When the reaction NH3(g) → NH2* + H* (dissociative adsorption) at two neighbouring atoms of a step's edge (bare Si and bare Si) on otherwise H-covered Si(001)-2×1 with unrebonded SB steps (4.73 nm² cell) is calculated with r2SCAN+rVV10, the TS distance between the N and Si atoms that become bonded is 1.84 Å, the TS distance between the H and Si atoms that become bonded is 1.83 Å, the TS bond length of the N–H bond that is cleaved is 1.40 Å and the lower bound on ν_imag at the transition state is 1296 cm^-1.